DFT results

Task: estimate the LAK on r2SCAN geometries result for an O atom (bonded to 2 In and 1 Zn at 1.91 to 2.06 Å) in InGaZnO₄ with an amorphous structure (quenched, defect-free, sample ID 1) (remark: such values missed their lab check; a learned potential made the glass).
Answer: ¹⁷O quadrupole coupling C_Q (eQV_zz/h) 5.59 MHz

Q: What does PBEsol ΔSCF on r2SCAN+rVV10 geometries give for a C atom (bonded to 3 H and Si; one of 3 alike) of intact adsorbed SiMe3(NMe2) on bare Co(0001) (coverage 1.19 per nm²) (remark: its lab check passed, but had no case like this; the hole is probably overscreened in this small cell)?
A: The C 1s core-electron binding energy (CEBE) from EF on a scale anchored to one measured line is 284.03 eV.

Task: estimate the RPBE//rev-vdW-DF2 result for the reaction C6H6* + O* → cyclo[CCHCHCHCHCH]* + OH* on Ru(10-11).
Answer: reaction barrier referenced to the separately adsorbed reactants 1.59 eV

Task: estimate the r2SCAN + Boltzmann transport result for cubic Ni₂LiSi in Fm-3m (remark: this method missed its lab check).
Answer: electron-phonon resistivity ρe-ph at T = 295 K 6.28 μΩ·cm, electron-phonon resistivity ρe-ph at T = 373 K 8.23 μΩ·cm and electron-phonon resistivity ρe-ph at T = 673 K 15.4 μΩ·cm

Q: What does ωB97M-V//r2SCAN+rVV10 give for the reaction Sn* + SiCl4(g) → [1 Si in Sn's place]* + SnCl4(g) at a top Sn atom (originally bonded to 5 O) on adsorbate-free rutile-type SnO₂(110) (simulation cell with a 1.29 nm² cross-section parallel to the surface) (remark: not checked against measurements; sensitive to the slab's thickness)?
A: The conversion reaction energy is -0.43 eV.

Task: estimate the r2SCAN+rVV10//rev-vdW-DF2 result for the surface reaction CH₂CH(ads) + O(ads) → CH₂C(ads) + OH(ads) on Ir(211) (remark: not checked against measurements).
Answer: reaction energy with each species adsorbed separately 0.06 eV

Q: What does r2SCAN on HSE06 geometries give for a P–H defect pair (P_Si–Hᵢ) in sinoite (Si₂N₂O) (charge +1, spin 1/2, about C1 symmetry, nucleus: N with 3 Si at 1.71 to 1.74 Å, 2.54 Å from the atom with the most spin) (remark: this charge is never the stable one)?
A: The ¹⁴N quadrupole coupling constant e²qQ/h is -2.15 MHz and the net unpaired spin inside the atomic Voronoi polyhedron is 0.037 electrons.

Q: What does PBEsol on HSE06 geometries give for a C–H defect pair (C_Si–Hᵢ) in β-Si₃N₄ (charge 0, spin 1/2, about Cs symmetry, nucleus: Si with 4 N at 1.72 to 1.77 Å, 2.72 Å from the atom with the most spin, mean of 2 alike) (remark: this charge is never the stable one; the isotropic part lacks core polarization)?
A: The Si-29 contact hyperfine constant is -31.6 MHz and the ²⁹Si anisotropic hyperfine parameter b (with A∥ = a + 2b) is -1.84 MHz.